First-principles data

## a-GaZnO (Ga:Zn = 5:1), O atom (neighbours Ga at 1.85 Å (which has 4 O), Ga at 1.88 Å (5 O), Zn at 2.02 Å (4 O)), pristine, quenched model 1, 1 eV broadening, energies calibrated against the measured ZnO peak
r2SCAN with half a core hole results
remark: not checked against measurements; a learned potential made the glass
peak absorption cross section at the oxygen K edge (1st peak out of 3): 1.25 Mb
O K-edge XAS peak cross-section (peak 2 of 3): 1.20 Mb
O K-edge absorption cross section at the 3rd of 3 peaks: 0.76 Mb

## amorphous phase of In-Ga-Zn-O with 1:1:2 cation stoichiometry, O atom (of a hydroxyl; neighbours Zn at 1.97 Å (which has 4 O), Zn at 2.00 Å (4 O), Zn at 2.38 Å (4 O); H at 0.982 Å; 0.98 Å from the defect) at interstitial H (charge +1; as a hydroxyl; nearest metals Zn at 2.3 Å, Zn at 2.4 Å, Ga at 2.8 Å, Zn at 3.1 Å and Ga at 3.2 Å), broadening width 1 eV, energies corrected to reproduce the experimental peak in ZnO
r2SCAN with a full core hole results
remark: not checked against measurements; a learned potential made the glass
peak absorption cross section at the oxygen K edge (1st peak out of 2): 1.18 Mb
O K-edge XAS peak cross-section (peak 2 of 2): 0.75 Mb

## amorphous phase of In-Ga-Zn-O with 2:3:1 cation stoichiometry, O atom (neighbours Ga at 1.87 Å (which has 4 O), Ga at 1.87 Å (4 O), Ga at 1.92 Å (4 O)), pristine, quenched model 8, 1 eV broadening, energies calibrated against the measured ZnO peak
r2SCAN with a full core hole results
remark: not checked against measurements; a learned potential made the glass
peak absorption cross section at the oxygen K edge (1st peak out of 3): 1.37 Mb
O K-edge XAS peak cross-section (peak 2 of 3): 0.64 Mb
O K-edge absorption cross section at the 3rd of 3 peaks: 0.47 Mb

## a-InZnO (In:Zn = 1:5), O atom (neighbours Zn at 1.88 Å (which has 4 O), Zn at 1.93 Å (4 O), In at 2.07 Å (5 O); 3.32 Å from the defect) at an O vacancy (charge 0; the missing O was bonded to 3 In; nearest metals In at 1.8 Å, In at 1.9 Å, In at 2.3 Å, Zn at 3.1 Å and Zn at 3.2 Å), broadening width 1 eV, energies corrected to reproduce the experimental peak in ZnO
r2SCAN with a full core hole results
remark: not checked against measurements; a learned potential made the glass
peak absorption cross section at the oxygen K edge (1st peak out of 5): 0.45 Mb
O K-edge XAS peak cross-section (peak 2 of 5): 0.81 Mb
O K-edge absorption cross section at the 3rd of 5 peaks: 0.71 Mb
O K-edge absorption cross section at the 4th of 5 peaks: 0.59 Mb
O K-edge absorption cross section at the 5th of 5 peaks: 0.46 Mb